DFT results

Crystal  Symmetry  Case  Functional  Remark  Result
Sn4Au4Cu3Ag  C2/m  (010) face, 6.5 Å film  HISS  doubtful: the k-mesh, or the interpolation on it, may be too coarse  DOS within ~0.2 eV of EF 0.238 states/eV per atom
Zn2PtCo  Fm-3m  (110) face, 6.2 Å film  r2SCAN  -  work function φ 4.75 eV
FeLa2LiO6  R-3  point defect Br_Fe, 1 in 4  r2SCAN  not the ground state; doubtful  substitution energy 7.09 eV
GaRhFeRu  F-43m  -  PBEsol  -  frequency of the lowest Γ-point optical mode (negative values denote imaginary frequencies) 206.7 cm^-1
Zn3NiFeV  I4/mmm  -  PBEsol  doubtful  heat of formation -0.03 eV/atom
Mg3Ca  P63/mmc  (10-11) face, 3.9 Å film  PBEsol  -  work function φ 3.21 eV
CuSrAs  -  (11-20) slab, about 8 Å thick (on the ordered crystal's own axes)  HSE06  -  theoretical direct band gap 0.908 eV
MnBaP2S8  P-3  (11-20) face, 8.7 Å film  r2SCAN+rVV10  doubtful: the cell isn't fully relaxed  surface energy 0.61 J/m2
Cu2Pd  I4/mmm  -  r2SCAN  -  cell length a 2.920 Å; unit-cell edge length c 8.881 Å; theoretical density 10.24 g/cm^3; ⟨dNN⟩ 2.496 Å; minimum atomic pair distance r_min 2.449 Å
CaTiF6 (calcium hexafluorotitanate)  -  (001) slab, about 8 Å thick, with Br for the outermost F  PBEsol  -  theoretical direct band gap 2.769 eV
In4Al2B2Sb7As  Imm2  -  MACE-MPA-0 (machine-learned potential)  -  bulk modulus 48 GPa
ScTi3In3  P63/m  (0001) surface, 9.4 Å film  r2SCAN  -  work function φ 4.15 eV